Simulation summary

We ran PBEsol on a (110)-oriented Heusler HfNi2Al surface (space group Fm-3m) (4.3 Å film) and found that its work function is 4.04 eV.
We ran r2SCAN on the (10-10) surface of ZrPtSi (space group P-62m) (3.8 Å film) (remark: doubtful) and found that its work function is 4.74 eV.
We ran HSE06 on the (001) surface of Ti2TaCo3 (space group Imma) (5.9 Å film) and found that its work function is 4.24 eV.
We ran r2SCAN on a (101)-oriented Ti2Cr surface (space group I4/mmm) (14.5 Å film) and found that its work function is 3.49 eV.
We ran rev-vdW-DF2 on a (100)-oriented Ga2SbS4 surface (space group I4/m) (10.8 Å film) and found that its work function is 5.71 eV.
We ran PBEsol on the (10-10) surface of YRh2Sn (space group P63/mmc) (7.7 Å film) and found that its work function is 3.91 eV.
When a (110)-oriented TiAu3Zn2 surface (space group P4/mmm) (8.6 Å film) is calculated with HSE06, the work function is 4.47 eV.
When a (110)-oriented Sc4ZrRh5 surface (space group P4/mmm) (9.0 Å film) is calculated with HSE03, the work function is 4.02 eV.
When a (010) surface slab of Ge3O4 (about 12 Å thick, with Se for the outermost O) is calculated with PBEsol (remark: doubtful), the work function is 4.81 eV.
We ran r2SCAN on a (11-20)-oriented Zr2ZnN surface (space group R-3m) (9.8 Å film) and found that its work function is 3.22 eV.
When an ultrathin sheet of zinc tin trioxide (ZnSnO3) (space group R3m) (2 layers) is calculated with rev-vdW-DF2 (remark: doubtful), the work function is 5.62 eV.
We ran r²SCAN+SOC on a neutral Si-on-Te antisite in a sheet of silicon sesquitelluride (Si2Te3) (30-atom cell) and found that its work function is 4.64 eV.